Calculated properties

Within PET-OMAD-S+D3(BJ) (machine-learned potential), orthorhombic GaCuAsBr (No. 24) (uniaxial strain ε = -2.25% along [100]) is found to have an E(ε) − E(0) of 1.282 meV per atom and a uniaxial stress (tension positive) of -0.811 GPa.
Hf3ZrO8 (Amm2) (+1.6% uniaxial strain along [100]) was studied in optB88-vdW, where its E(ε) − E(0) equals 2.016 meV per atom and its uniaxial stress (tension positive) equals 3.598 GPa.
trigonal Al$_2$InScN$_4$ (No. 156) (-2% (10$\bar{1}$0) biaxial strain) was studied in CHGNet 0.3.0 (machine-learned potential), where its E(ε) − E(0) equals 6.358 meV per atom and its half-trace of the in-plane stress tensor (compression negative) equals -3.890 GPa.
tetragonal sodium bismuth sulfide (No. 141) (uniaxial strain ε = -1.2% along [100]) was studied in MACE-MPA-0 (machine-learned potential), where its E(ε) − E(0) equals 1.217 meV per atom and its uniaxial stress (tension positive) equals -1.374 GPa.